formula	case	functional	remark	result
aluminum–CH₃CH(CH₂)CH₃ fragment on the Al/Ni-terminated NiAl(110) surface	-	rev-vdW-DF2	this method missed its lab check	ΔE_f (vs. Al(s), CH₄(g), H₂(g)) 1.49 eV
oxygen interstitial (O_i) in a-In-Ga-Zn-O with In:Ga:Zn = 2:3:1	at a site where it rests at charge 0 as a peroxide ion, with O bonded to Ga at 1.94 Å, In at 2.12 Å, and O bonded to Ga at 2.00 Å, In at 2.61 Å, Fermi level at the conduction band minimum, against ½O2	DD-PBE0	a learned potential made the glass; not checked against measurements, and a related check on crystals missed; a single hole may be bound too weakly; one site in one model; includes a lasting rearrangement of the glass	energy of formation for charge state -1 -0.36 eV
cyclic surface species [C(C(C)(CH₂))CCC(CH₂)CHCH] on Ru(101̄5)	-	rev-vdW-DF2	this method missed its lab check	E_f (vs. CH₄(g), H₂(g)) 8.07 eV
Ir(CH₃C(O)CC(CH₃)O)(CO)₂ surface species on the (111) facet of Ir	-	optB88-vdW//rev-vdW-DF2	the same calculation in rev-vdW-DF2 missed its lab check	formation energy relative to Ir(s), CH₄(g), H₂O(g) and H₂(g) 6.76 eV
Al(CH₃)* on Al-terminated θ-CuAl₂(001)	-	rev-vdW-DF2	this method missed its lab check	ΔE_f (vs. Al(s), CH₄(g), H₂(g)) 0.43 eV
cyclo[CH2CH2CH2CH2CH] adsorbed on Si-terminated C49-TiSi2(021) (axes a < c < b)	-	RPBE//rev-vdW-DF2	the same calculation in rev-vdW-DF2 missed its lab check	E_f (vs. CH₄(g), H₂(g)) 4.56 eV
single H2O inserted into amorphous In-Ga-Zn oxide (4:1:1 cation ratio) as an intact molecule or an OH pair	mean over sites beside voids, Fermi level at the conduction band minimum, against water vapour	DD-PBE0	a learned potential made the glass; not checked against measurements, and a related check on crystals missed; without dispersion	formation energy (charge 0, as two hydroxyls) -1.19 eV; formation energy (charge 0, as a whole molecule) -0.50 eV
F_O in amorphous In-Ga-Zn-O (In:Ga:Zn = 1:2:1)	mean over sites, Fermi level at the conduction band minimum, against ½F2 and ½O2	HISS	a learned potential made the glass; not checked against measurements	energy of formation for charge state +1 -0.44 eV
an O vacancy in amorphous InGaZnO4 (cooled at 270 K/ps)	mean over 4 sites with 2 In + 1 Ga around the O site, Fermi level at the conduction band minimum, against ½O2	HSE06	a learned potential made the glass; not checked against measurements; some of its traps are shallow in r2SCAN, and may ionise in a larger cell	energy of formation for charge state 0 3.12 eV
SiH3SiH adsorbed on Si-terminated ZrSi2(021) (axes c < a < b)	-	RPBE//rev-vdW-DF2	the same calculation in rev-vdW-DF2 missed its lab check; a bond is so stretched that an adsorbate may be little more than its pieces	E_f (vs. SiH₄(g), H₂(g)) -0.36 eV
SiHF on Rh(211)	-	r2SCAN+rVV10//rev-vdW-DF2	the same calculation in rev-vdW-DF2 missed its lab check; some starts fell apart, so it may be short-lived; the slab's lower magnetic state isn't used	formation energy taking HF(g), SiH₄(g) and H₂(g) as reference states -3.70 eV
TiCp adsorbed on Si-terminated TiSi(210) (axes b < c < a)	-	RPBE//rev-vdW-DF2	the same calculation in rev-vdW-DF2 missed its lab check	ΔE_f (vs. Ti(s), CH₄(g), H₂(g)) 5.50 eV
CH₂CCH adsorbed at the Ru/Si-terminated (110) face of CsCl-type RuSi	-	RPBE//rev-vdW-DF2	the same calculation in rev-vdW-DF2 missed its lab check	E_f (vs. CH₄(g), H₂(g)) 4.88 eV
N on O's site in amorphous In-Ga oxide (In:Ga = 1:1)	at an O site originally bonded to Ga at 1.89 Å, Ga at 1.92 Å, In at 2.16 Å, Ga at 2.20 Å, Fermi level at the conduction band minimum, against ½N2 and ½O2	HISS	a learned potential made the glass; not checked against measurements, and a related check on crystals missed; one site in one model; includes a lasting rearrangement of the glass	energy of formation for charge state +1 6.31 eV
Nb(CH₂)(CH₃)(ads) on NbSi₂(101̄2) with Si termination	-	rev-vdW-DF2	this method missed its lab check	ΔE_f (vs. Nb(s), CH₄(g), H₂(g)) 0.86 eV
CH3N adsorbed on Co(0001)	-	r2SCAN+rVV10//rev-vdW-DF2	the same calculation in rev-vdW-DF2 missed its lab check	formation energy taking CH₄(g), NH₃(g) and H₂(g) as reference states 0.66 eV